Computed values

Calculations on an N atom (bonded to 2 C, and to Ge of the surface) of intact adsorbed pyridine on Si0.5Ge0.5(100)-(2×1), with one Cl on each dimer atom (coverage 0.82 per nm²) with r²SCAN on r²SCAN+rVV10 geometries (remark: one random arrangement of the alloy; a bond of the surface opens) yield a ground-state q_Bader(N) of -1.38 e.

Calculations on the N_{O}-Y_{Hf} associate in ordered Hf0.5Zr0.5O2 [Pc] (polar orthorhombic phase, Hf and Zr in alternate (001) planes, charge 0, on the O site with 2 Zr at 2.04 to 2.16 Å and 1 Hf at 2.13 Å, atom: N with 1 O at 1.54 Å, 2 Zr at 2.14 to 2.15 Å, 1 Y at 2.40 Å and 1 Hf at 2.84 Å, part of the defect) with r²SCAN yield a N Bader charge q (ground state) of -0.99 e.

With r²SCAN on r²SCAN+rVV10 geometries, we obtain for an N atom (in NH2; bonded to 2 H, and to 2 Ni of the surface) of the adsorbed product of the step NH3 → NH2* + H* (NH3 dissociates at a bond to H) on bare Ni(111) surface (coverage 1.20 per nm²) (remark: the product may have lower forms) a ground-state q_Bader(N) of -1.18 e, a final-state partial charge on N from Bader analysis, including the charge of the core hole of -1.24 e and a screening electrons gained by the adsorbate with the core hole (Bader count, which overstates charge transfer) of 0.59.

Calculations on an N atom (in C2H6N; bonded to 2 C, and to Ti of the surface; one of 2 alike) of the adsorbed product of the step Hf(NMe2)3* → Hf(NMe2)2* + NMe2* (earlier: Hf(NMe2)4 dissociates at its bond to NMe2) on bare TiO2 anatase (101) surface (coverage 0.86 per nm²) with r²SCAN on r²SCAN+rVV10 geometries (remark: the product may have lower forms) yield a ground-state q_Bader(N) of -1.24 e, a final-state partial charge on N from Bader analysis, including the charge of the core hole of -1.18 e, a screening electrons gained by the adsorbate with the core hole (Bader count, which overstates charge transfer) of 0.37 and a range of initial-state N 1s core-level shifts among like atoms (max − min) of 0.14 eV.

Calculations on an N atom (in a molecule with no bond to the surface; bonded to 2 C and Ta; N-C 1.45 Å, N-Ta 1.98 Å) of intact adsorbed Ta(NMe2)5 on Si(100)-(2×1), with one H on each dimer atom (coverage 0.85 per nm²) with r²SCAN on r²SCAN+rVV10 geometries yield a ground-state q_Bader(N) of -1.28 e, a final-state partial charge on N from Bader analysis, including the charge of the core hole of -1.20 e and a screening electrons gained by the adsorbate with the core hole (Bader count, which overstates charge transfer) of 0.09.

With r²SCAN on r²SCAN+rVV10 geometries, we obtain for an N atom (bonded to 2 C and Si, and to W of the surface) of intact adsorbed trimethyl(pyrrolidino)silane on bare W(110) surface (coverage 0.88 per nm²) a ground-state q_Bader(N) of -1.42 e, a final-state partial charge on N from Bader analysis, including the charge of the core hole of -1.28 e and a screening electrons gained by the adsorbate with the core hole (Bader count, which overstates charge transfer) of 0.42.

Calculations on an N atom (in C4H13N2Si; bonded to 2 C and Si, and to Hf of the surface; one of 2 alike) of the adsorbed product of the step SiH(NMe2)3 → SiH(NMe2)2* + NMe2* on bare (-111) surface of monoclinic HfO2 (coverage 0.76 per nm²) with r²SCAN on r²SCAN+rVV10 geometries (remark: the product may have lower forms) yield a ground-state q_Bader(N) of -1.48 e, a final-state partial charge on N from Bader analysis, including the charge of the core hole of -1.32 e and a screening electrons gained by the adsorbate with the core hole (Bader count, which overstates charge transfer) of 0.17.

With r²SCAN, we obtain for N_{i} in niobium carbide (NbC) [Fm-3m] (most stable site, N next to 1 C) a net Bader charge of nitrogen of -1.52 e and a Bader atomic volume of nitrogen of 8.3 Å^3.

Calculations on an N atom (bonded to 2 C and Si, and to Cu of the surface) of intact adsorbed trimethyl(pyrrolidino)silane on bare Cu(111) surface (coverage 0.67 per nm²) with r²SCAN on r²SCAN+rVV10 geometries yield a ground-state q_Bader(N) of -1.41 e, a final-state partial charge on N from Bader analysis, including the charge of the core hole of -1.27 e and a screening electrons gained by the adsorbate with the core hole (Bader count, which overstates charge transfer) of 0.34.

With r²SCAN on r²SCAN+rVV10 geometries, we obtain for an N atom (in C4H13N2OSn; bonded to 2 C and Sn, and to Ga of the surface) of the adsorbed product of the step O-Sn(NMe2)3* + H2O → O-Sn(NMe2)2(OH)* + HNMe2 (earlier: Sn(NMe2)4 binds at O-H and loses NMe2 as HNMe2) on amorphous InGaZnO4 with 6.9 OH groups/nm² (coverage 0.86 per nm²) (remark: one small patch, and a learned potential made the glass; the surface is metastable, as it has a lower form; the product may have lower forms) a ground-state q_Bader(N) of -1.28 e, a final-state partial charge on N from Bader analysis, including the charge of the core hole of -1.21 e and a screening electrons gained by the adsorbate with the core hole (Bader count, which overstates charge transfer) of 0.28.

With r²SCAN on r²SCAN+rVV10 geometries, we obtain for a surface N atom (bonded to 3 Al, and to Al of the adsorbate; 1.8 Å below the adsorbate-free surface's top heavy atom) beside the adsorbed product of the step N-AlMe(OiPr)* + N2H4 → N-Al(OiPr)(NHNH2)* + CH4 (earlier: AlMe2(OiPr) monomer binds at N-H and loses Me as CH4) on AlN(10-10) with one NH2 on each surface Al atom and one H on each surface N atom (coverage 1.08 per nm²) (remark: the product may have lower forms) a ground-state q_Bader(N) of -2.39 e and a final-state partial charge on N from Bader analysis, including the charge of the core hole of -1.76 e.

Calculations on a surface N atom (bonded to 5 Ti, and to Si of the adsorbate; level with the adsorbate-free surface's top heavy atom) beside intact adsorbed SiH3(NMe2) on pristine TiN (100) facet (coverage 0.86 per nm²) with r²SCAN on r²SCAN+rVV10 geometries yield a ground-state q_Bader(N) of -2.03 e and a final-state partial charge on N from Bader analysis, including the charge of the core hole of -1.63 e.

Calculations on a surface N atom (bonded to 5 Ta, and to Mo of the adsorbate; 0.6 Å below the adsorbate-free surface's top heavy atom) beside the adsorbed product of the step MoO2Cl2 → MoO2Cl* + Cl* on bare cubic TaN(100), distorted (coverage 0.65 per nm²) with r²SCAN on r²SCAN+rVV10 geometries (remark: the thin slab distorts; the surface is metastable, as it has a lower form; the program warned about the relaxation's electronic state; the product may have lower forms) yield a ground-state q_Bader(N) of -1.73 e and a final-state partial charge on N from Bader analysis, including the charge of the core hole of -1.45 e.

Calculations on N_{i} in molybdenum phosphide (MoP) [P-6m2] (most stable site, N next to 1 P and 3 Mo, host P displaced off the lattice sites) with r²SCAN yield a net Bader charge of nitrogen of -1.68 e and a Bader atomic volume of nitrogen of 9.7 Å^3.

With r²SCAN, we obtain for the Hf_{Si}-P_{Si} associate in β-silicon nitride (charge +1) an atoms-in-molecules (AIM) charge of one nitrogen atom 0.9 Å from the defect's center of -2.10 e, an atoms-in-molecules (AIM) charge of one nitrogen atom 2.2 Å from the defect's center of -2.11 e, a mean QTAIM charge q(N) of 2 atoms 2.4 Å from the centre of the defect of -2.24 e, an atoms-in-molecules (AIM) charge of one silicon atom 2.6 Å from the defect's center of 3.09 e, an atoms-in-molecules (AIM) charge of one nitrogen atom 3.0 Å from the defect's center of -2.26 e and a mean QTAIM charge q(N) of 2 atoms 3.1 Å from the centre of the defect of -2.11 e.

With r²SCAN, we obtain for the Li_{Ga}-Si_{Ga} associate in gallium nitride (GaN) (charge -1) an atoms-in-molecules (AIM) charge of one nitrogen atom 1.1 Å from the defect's center of -1.93 e, an atoms-in-molecules (AIM) charge of one nitrogen atom 2.0 Å from the defect's center of -1.85 e, a mean QTAIM charge q(N) of 2 atoms 2.6 Å from the centre of the defect of -1.65 e, a mean QTAIM charge q(Ga) of 4 atoms 2.7 Å from the centre of the defect of 1.61 e, a mean QTAIM charge q(N) of 2 atoms 3.0 Å from the centre of the defect of -1.85 e and an atoms-in-molecules (AIM) charge of one nitrogen atom 3.4 Å from the defect's center of -1.65 e.

Calculations on an N atom (in C7H11HfN; bonded to 2 C and Hf, and to Zr of the surface) of the adsorbed product of the step O-H* + O-Hf(C5H5)(NMe2)2* → (O)2Hf(C5H5)(NMe2)* + HNMe2 (earlier: HfCp(NMe2)3 binds at O-H and loses NMe2 as HNMe2) on hydroxylated monoclinic ZrO2(001), with 7.5 bridging OH per nm² (coverage 0.93 per nm²) with r²SCAN on r²SCAN+rVV10 geometries (remark: the product may have lower forms) yield a ground-state q_Bader(N) of -1.30 e, a final-state partial charge on N from Bader analysis, including the charge of the core hole of -1.21 e and a screening electrons gained by the adsorbate with the core hole (Bader count, which overstates charge transfer) of 0.24.

Calculations on the N_{S}-Ta_{W} associate in tungstenite (tungsten disulfide) [P63/mmc] (2H polytype, at the measured lattice, charge 0, atom: N with 2 W at 2.00 Å and 1 Ta at 2.03 Å, part of the defect) with r²SCAN yield a N Bader charge q (ground state) of -1.24 e.

With r²SCAN on r²SCAN+rVV10 geometries, we obtain for an N atom (bonded to 2 C and Zr) of intact adsorbed ZrCp(NMe2)3 on bare Al(111) (coverage 0.91 per nm²) (remark: partly dissociated, with a bond stretched by over 18%; the hole is probably overscreened in this small cell; a charge-transfer final state, so the main line may lie higher) a final-state partial charge on N from Bader analysis, including the charge of the core hole of -1.18 e and a screening electrons gained by the adsorbate with the core hole (Bader count, which overstates charge transfer) of 0.78.

Calculations on an N atom (bonded to 3 C and Al) of intact adsorbed AlH3(NMe3) on bare Rh(111) (coverage 1.01 per nm²) with r²SCAN on r²SCAN+rVV10 geometries (remark: partly dissociated, with a bond stretched by over 18%) yield a ground-state q_Bader(N) of -1.30 e.

Calculations on an excess nitrogen atom in a-Ta4N (in one cell, at the highest saddle of the easiest endless path, with nearby atoms Ta 1.98, Ta 1.99, Ta 2.04, Ta 2.08 Å away) with r²SCAN (remark: a learned potential made the glass) yield a Bader effective charge of N of -1.60 e, an approximate partial molar volume of nitrogen (per atom) of 8.8 Å^3 and a maximum host-atom displacement (Ta atom) of 0.41 Å.

With r²SCAN on r²SCAN+rVV10 geometries, we obtain for an N atom (in C12H33HfN4; bonded to 2 C and Hf; N-C 1.45 to 1.46 Å, N-Hf 2.07 Å; one of 2 alike) of reacted Hf(NEtMe)4 (turned into C12H33HfN4 (with H from the slab, on O)) on bixbyite (Ia-3) In2O3 with a hydroxylated (111) face carrying bridging OH at an areal density of 3.4 nm⁻² (coverage 0.56 per nm²) (remark: other products may be lower) a ground-state q_Bader(N) of -1.28 e, a final-state partial charge on N from Bader analysis, including the charge of the core hole of -1.20 e, a screening electrons gained by the adsorbate with the core hole (Bader count, which overstates charge transfer) of 0.16 and a range of initial-state N 1s core-level shifts among like atoms (max − min) of 0.19 eV.

Calculations on an N atom (in C8H20N2OTa; bonded to 2 C and Ta) of the adsorbed product of the step O-Ta(NtBu)(NEt2)2* + H2O → O-Ta(NtBu)(NEt2)(OH)* + HNEt2 (earlier: Ta(NtBu)(NEt2)3 binds at O-H and loses NEt2 as HNEt2) on hydroxylated hexagonal La2O3(0001) surface at a coverage of 10.0 OH nm⁻² (coverage 0.83 per nm²) with r²SCAN on r²SCAN+rVV10 geometries (remark: one of several forms of this termination; the surface is metastable, as it has a lower form; the product may have lower forms) yield a ground-state q_Bader(N) of -1.27 e.

With r²SCAN on r²SCAN+rVV10 geometries, we obtain for an N atom (in C9H24N3Zr; bonded to 2 C and Zr; accepting an H bond from O; one of 3 alike) of the adsorbed product of the step O-H* + Zr(NEtMe)4 → O-Zr(NEtMe)3* + HNEtMe on hydroxylated (0001) surface of α-Al2O3 with a bridging OH density of 15.3 nm⁻² (coverage 0.73 per nm²) (remark: the product may have lower forms) a ground-state q_Bader(N) of -1.30 e, a final-state partial charge on N from Bader analysis, including the charge of the core hole of -1.21 e and a screening electrons gained by the adsorbate with the core hole (Bader count, which overstates charge transfer) of 0.15.

Calculations on an N atom (in C6H18HfN3; bonded to 2 C and Hf) of reacted HfCp(NMe2)3 (split into C6H18HfN3 (on Si and Ti) and C5H5 (on Ti)) on bare C54-TiSi2(001) (coverage 0.64 per nm²) with r²SCAN on r²SCAN+rVV10 geometries (remark: the thin slab distorts; the surface is metastable, as it has a lower form; other products may be lower) yield a ground-state q_Bader(N) of -1.27 e.

With r²SCAN, we obtain for the C_{B}-H_{i} associate in h-boron nitride [P63/mmc] (at the measured lattice, charge 0, atom: N with 2 B at 1.44 Å and 1 C at 1.48 Å, 1.5 Å from the defect) a N Bader charge q (ground state) of -1.84 e and a defect-induced change in the Bader charge on nitrogen of 0.38 e.

Calculations on an N atom (in C4H12N2Si; bonded to 2 C and Si) of reacted SiH2(NMe2)2 (split into C4H12N2Si (on Ir) and 2 × H (on Ir)) on bare Ir(111) surface (coverage 0.98 per nm²) with r²SCAN on r²SCAN+rVV10 geometries (remark: other products may be lower) yield a ground-state q_Bader(N) of -1.55 e, a final-state partial charge on N from Bader analysis, including the charge of the core hole of -1.33 e and a screening electrons gained by the adsorbate with the core hole (Bader count, which overstates charge transfer) of 0.70.

With r²SCAN, we obtain for an N atom (bonded to 4 Ti at 2.05 to 2.10 Å and 1 La at 2.52 Å; bonded to the added La; in the electrode's outer plane) at La on Ti's site (1.0 Å outside the electrode's outer plane) in a stack of monoclinic HfO2(010) sandwiched between TiN(001) electrodes (remark: one small model of the interface; the stack has a lower, rebuilt form; includes a wider rearrangement of the stack) a q_Bader(N) in the ground state of -1.69 e.